First-principles data

compound & space group & case & functional & remark & result \\
\hline
WMoSSe3 & Pmm2 & Sb substituting for S, 1 in 8 & SevenNet-l3i5+D3(BJ) (machine-learned potential) & - & substitutional energy 1.92 eV \\
YInSe2 & R3m & (11-20) surface, 8.1 Å film & HISS & doubtful: it includes the strain energy of another functional's geometry & E$_{surf}$ 0.53 J/m2 \\
TiVN & Cmmm & - & r²SCAN & - & volumetric mass density 5.465 g cm⁻³; average nearest-neighbor distance 2.002 Å; mean interatomic distance between titanium and its 3 nearest neighbouring atoms 2.064 Å; mean interatomic distance between vanadium and its 3 nearest neighbouring atoms 1.987 Å \\
Ca$_4$Pb$_6$As$_6$O$_{24}$BrCl & P-3, trigonal & - & PBEsol & - & cell volume per atom 15.3 Å³/atom \\